Computed values

1. CdPb2S3 in Immm, -0.8% biaxial strain in the (001) plane: DFT-r2SCAN longest distance from S to its first shell of neighbours 3.060 Å, strain normal to the (001) plane 0.636 %
2. fluorite CaF$_{2}$, -1.5% [111] uniaxial strain: GW (G₀W₀@r2SCAN) theoretical smallest direct gap 11.17 eV; vs expt.: unstrained CaF2 (fluorite, Fm-3m): smallest direct gap 11.7 eV (single crystal, Γ15-Γ1 interband transition, above exciton peak, reflection spectra)
3. Sc6Ga2N in Fm-3m: DFT-r2SCAN (remark: without LO-TO splitting) highest zone-center phonon 502 cm⁻¹
4. delta-TiN: DFT (LDA) density of states within about 0.4 eV of the Fermi level 0.393 states/eV per atom
5. InSnBr$_{3}$ in C2/m: DFT-PBEsol (remark: doubtful) mean electronic relative permittivity 6.354, long-wavelength refractive index (mean over directions) 2.521
6. Hf$_{2}$BSe MAX phase: DFT-PBEsol phonon-limited resistivity at 300 K 26.9 μΩ cm
7. Cr2FeAl in Pmmm, +1.2% biaxial strain in the (001) plane: DFT-r2SCAN lowest optical phonon at the zone centre (negative if imaginary) 133.5 cm⁻¹
8. Be3Cd3SeTe5 in P3m1: DFT-r2SCAN electron effective mass 0.21 electron masses
9. In$_{2}$PdNi in P4/mmm, sheared by +4.5% between the [001] and [100] axes: DFT (LDA) (remark: without LO-TO splitting) highest zone-center phonon 211 cm⁻¹
10. MgSc$_{2}$Hf in P4/mmm: DFT-r2SCAN (remark: without LO-TO splitting) highest zone-center phonon 248 cm⁻¹
11. Ag$_{2}$CuSn in Amm2: DFT-PBEsol lowest optical phonon at the zone centre (negative if imaginary) -34.36 cm⁻¹
12. HgIn$_{4}$As$_{4}$Se in R3m: GAM formation energy -0.12 eV per atom
13. BaSrZnB$_{2}$O$_{6}$ in Cm: DFT-r2SCAN density 5.079 g/cm³, mean distance to the nearest neighbour 1.671 Å, lattice constant a 9.397 Å, lattice constant b 5.174 Å, lattice constant c 6.172 Å, β of the conventional cell 117.3 °
14. Mg$_{2}$CdTeSe$_{2}$ in P2$_{1}$: PET-OMAD-S (machine-learned potential) shear modulus (Hill average) 12.63 GPa, Young's modulus (Hill average) 34.46 GPa, highest zone-centre vibration of the computed cell 278.0 cm⁻¹, energy of mixing from Mg2CdTe3 and Mg2CdSe3 in the Cmc21 structure 10.34 meV/atom, Poisson's ratio (Hill average) 0.364, longitudinal speed of sound in a polycrystal 3.720 km/s
15. ordered Mg$_{0.75}$Cd$_{0.25}$B$_{2}$ in P6/mmm: DFT-r2SCAN formation energy 0.00 eV per atom
16. MnIrPtAu in Pmmm: PET-OMat-S (machine-learned potential) volume 15.3 Å³ per atom
17. HfAu$_{4}$Zn in P-1: DFT-r2SCAN volume 17.5 Å³ per atom
18. LiLu$_{2}$RuO$_{6}$ in P2$_{1}$/c, -2.4% [010] uniaxial strain: HISS magnetic moment 0.30 μB per atom
19. Hf4ZnCu in P4/mmm: DFT-PBEsol formation energy -0.16 eV per atom
20. Li3MoO3F3 in R3: DFT-HSE06 theoretical band gap 5.76 eV
21. InAl$_{4}$P$_{3}$As$_{2}$ in I-4m2: DFT-PBEsol hole mass (harmonic mean over directions) 0.294 m_e, shear modulus (Hill average) 39.24 GPa, Young's modulus (Hill average) 100.7 GPa, elastic constant C11 138.7 GPa, elastic constant C12 34.64 GPa
22. RbLiGa$_{2}$S$_{4}$ in I-4, (100) biaxial strain, ε = +2%: DFT-r2SCAN volume 24.4 Å³ per atom
23. Mg3ZnAl3Ge2 in P-62m: DFT-PBEsol volume 17.9 Å³ per atom
24. BaRhAl$_{6}$ in P4/mmm: DFT-PBEsol volume 20.1 Å³ per atom